Computed values

## gaseous Sc(OMe)2, name: dimethoxoscandium
binary-encounter-Bethe (BEB) theory on Hartree-Fock orbitals with an ωB97M-V threshold results
remark: not checked against measurements; Hartree-Fock's electronic state may differ from DFT's
total electron ionization (EI) cross-section maximum: 12.7 Å²
electron energy E_max at peak ionization cross section: 77 eV